Calculated properties

formula; space group; system; functional; substitution energy [eV]
monoclinic HfS3; P21/m, no. 11; Al dopant on a Hf site, 1-in-8 replacement; rVV10; 3.45